Calculated properties

Within r²SCAN+SOC, Ta substituting for Sc in YScCu2Ga2 in P-3m1 (1 in 6) is found to have a density of states within about 0.4 eV of the Fermi level of 0.504 states/eV per atom.